IrPd2Au3 [C2/m], under biaxial strain of -0.8% in the (100) plane / DFT (PBEsol) / lattice constant a 9.402 Å / lattice parameter b 2.772 Å / cell parameter along the c axis 7.960 Å / ρ 17.56 g/cm3 / average nearest-neighbor distance 2.772 Å / shortest bond length from Au to its first coordination sphere 2.772 Å